First-principles data

| Compound | Space group | Case | Functional | Remark | Result |
|---|---|---|---|---|---|
| In₈Te₄SeS₃ | - | nanosheet | PBEsol | - | formation energy -0.35 eV/atom |
| Bi₂Sb₂Se₅S | - | nanosheet | LDA | doubtful: it includes the strain energy of another functional's geometry | formation energy -0.25 eV/atom |
| anti-K2NiF4-type Ca₄Sb₂O | - | - | PBE0@PBE | - | theoretical energy band gap 2.38 eV |
| GeSiO₄(001) | P2₁/c, #14 | t_film = 9.4 Å | HSEsol | - | theoretical energy band gap 4.47 eV |
| Sb₂OTe₂ | C2/m, #12 | - | SevenNet-l3i5+D3(BJ) (machine-learned potential) | - | V/N 26.5 A^3/atom |
| MnTiSe₃ | R3m, #160 | - | rev-vdW-DF2 | not the ground state | theoretical energy band gap 0.00 eV |
| In₂AlP₃(11-20) | P3m1, #156 | t_film = 8.1 Å | HSE06@PBE | - | theoretical direct band gap 2.341 eV |
| Tl2PbSnTe4 | C2/m | - | PET-OMAD-S (machine-learned potential) | - | Voigt–Reuss–Hill shear modulus 10.49 GPa; Hill Young's modulus E_H 28.77 GPa |